Computed values

We ran HSE06 on r²SCAN geometries on a Ga atom (bonded to 4 O; 3.80 Å from the defect) at an O vacancy (charge 0; the missing O was bonded to 3 Ga; nearest metals Ga at 1.5 Å, Ga at 1.6 Å, Ga at 2.6 Å, Ga at 3.5 Å and Zn at 3.5 Å) in amorphous In-Ga-Zn oxide (In:Ga:Zn = 1:4:1) (remark: such values missed their lab check; a learned potential made the glass) and found that its C_Q (e²qQ/h) of ⁷¹Ga is 11.2 MHz.
We ran HSE on substitutional carbon on the silicon site (CSi) in beta-Si₃N₄ (space group P6₃/m) (spin magnetic moments of 1 and 0 μB in charge states -1 and -2, respectively) (remark: one charge is never the lowest (negative U)) and found that its transition level ε(−/2−) measured from the VBM is 4.19 eV and its transition level ε(−/2−) measured down from the CBM is 1.58 eV.